Simulation summary

AlPS4 (aluminum thiophosphate) [I222] by r2SCAN+D3(BJ) → formation energy from the elements -0.75 eV per atom
Bi4Re2CaSr [P4mm] by rSCAN (remark: doubtful: it includes the strain energy of another functional's geometry) → formation energy from the elements 0.05 eV per atom
Sn2Ta2TiSe10 [P3m1] by rev-vdW-DF2 → formation energy from the elements -0.64 eV per atom
cubic strontium titanate [Pm-3m] by r²SCAN (remark: doubtful: it includes the strain energy of another functional's geometry) → formation energy from the elements -3.48 eV per atom; vs expt.: formation enthalpy -400.9 kcal/mol (298 K)